First-principles data

Ti substituting for Ru at the metastable form of the coincidence interface of RuAl(110) with O-terminated α-quartz SiO2(0001), lowest-energy site, one solute atom per 1.26 nm², 10:6 surface unit cell match, twist angle 0°, SiO₂ strain 1.1% and -1% by r2SCAN (remark: an idealized interface, with no sites tried inside the SiO2; the partner has distorted; the clean interface may be only metastable; the host has moments that may be an artifact; the interface was relaxed in a higher electronic state) -> minimum Ti-O distance from the solute 1.95 Å, minimum Ti-Ru distance from the solute 2.46 Å, QTAIM charge of the Ti solute 1.67 e, μ_Hirshfeld(Ti solute) 0.01 Bohr magnetons, Ti solute Voronoi volume 14.3 Å^3
an isolated pair of neutral Si and Ag atoms, lowest electronic state found by scalar-relativistic r²SCAN -> HOMO eigenvalue at an interatomic distance of 0.5 Å -6.41 eV, HOMO eigenvalue at an interatomic distance of 0.6 Å -6.31 eV, HOMO eigenvalue at an interatomic distance of 0.7 Å -6.64 eV, HOMO eigenvalue at an interatomic distance of 0.8 Å -5.64 eV, HOMO eigenvalue at an interatomic distance of 0.9 Å -5.45 eV, HOMO eigenvalue at an interatomic distance of 1 Å -5.53 eV
reaction CO* → C* + O* on Ni/Si-terminated NiSi(010) (axes b < a < c) by r²SCAN+rVV10//rev-vdW-DF2 (remark: the same calculation in rev-vdW-DF2 missed its lab check) -> activation energy (Ea) relative to the adsorbed reactant state 1.08 eV, apparent activation energy relative to the gas-phase reactant -0.27 eV
Mg/Zr co-substituted GaN in the layered hexagonal phase, kept flat, with cation-site fractions of 8.33% and 8.33%, respectively, zero pressure, one Ga₄₀Mg₄Zr₄N₄₈ SQS by r²SCAN+rVV10 -> Q_Bader(Ga), mean 1.69 e, Q_Bader(Mg), mean 1.71 e, Q_Bader(Zr), mean 2.33 e, Q_Bader(N), mean -1.75 e